Computed values

According to r2SCAN+U, Ni₃Tl₂F₈ (C2/m, #12) has an elongation of the equilibrium morphology of 1.1, a flatness of the equilibrium crystal habit of 4.72, a dominant facet family's share of the equilibrium crystal shape (ECS) area of 68 % and an energy of formation of a 5 nm nanocrystal of -2.138 eV atom⁻¹.

At the a fit to the RPA's screening (on r2SCAN's bands) level, InScS₃ (Cmc2₁, #36) shows a reciprocal screening length of 1.25 Å⁻¹.

According to r2SCAN, BiPd₂Te (P6̄m2, #187) has an elastic shear modulus of 26 GPa and an E of 73 GPa.

At the r2SCAN level, the carbon interstitial in Ru₆WSc₅ (Cmmm, #65) shows an Eb of one added C atom of -0.25 eV, a relaxation volume of one C interstitial of 11.1 Å³ and a change in total magnetization of the cell upon insertion of one C atom of 0.00 Bohr magnetons.

At the r2SCAN level, a Cd₃Pd(001) slab (I4/mmm, #139) shows a surface energy per unit area of 0.87 J m-2.

According to RPBE, a Zr₂S₃(101̄) slab (C2/m, #12) has a DFT-RPBE adsorption energy E_ads of H of 0.55 eV, a *OH adsorption energy ΔE from RPBE of -0.767 eV and a RPBE ΔΔE_ads (H − OH) of 1.32 eV.

According to r2SCAN+rVV10, an In₂Pd₃Sr(112̄1) slab (P6/mmm, #191) has a surface energy per unit area of 1.23 J m-2.

According to r2SCAN+rVV10, a GaNi₂Y(101̄3) slab (P6₃/mmc, #194) (spin-restricted) has a workfunction of 3.80 eV.

At the r2SCAN+rVV10 level, GaCu₃ (P6₃/mmc, #194) shows a ΔHf of -0.11 eV atom⁻¹.

According to r2SCAN+U, Mo₁₁W₁₂VO₄₈ (Cmmm, #65) has a net magnetization of 0.65 Bohr magnetons per atom.

According to r2SCAN, Pd₂NpSi₂ (I4/mmm, #139) has a maximum atomic magnetic moment μ_max of 3.72 Bohr magnetons, a μ0M of 0.00 T, a magnitude of the spin polarisation P at the Fermi energy of 0.00 % and an energy gain of the FM state over the most stable alternative spin configuration of -28 meV per magnetic atom.

At the r2SCAN level, the (122) surface of PbZrO3 (Amm2) shows a surface energy per unit area of 1.09 J m-2.

At the r2SCAN+rVV10 level, a TaCuRb₂S₄(001) slab (Fddd, #70) shows an ionization energy of 4.52 eV.

At the r2SCAN level, Y₂La₂O (P4/mmm, #123) shows a net magnetization of 0.00 Bohr magnetons per atom.

At the the study of a defect (r2SCAN, against HSE06's band edges, with one trapped carrier's self-interaction removed) level, a phosphorus-for-sulfur substitution in TeSO₄ (Cc, #9) shows an E_form (mid-gap Fermi level, growth conditions favoring the defect) of 1.87 eV.

According to r2SCAN, the silicon interstitial in Nb₂Ta₄C₅ (C2/m, #12) has an Eb of one added Si atom of -3.50 eV, a relaxation volume of one Si interstitial of 14.3 Å³ and a change in total magnetization of the cell upon insertion of one Si atom of 0.00 Bohr magnetons.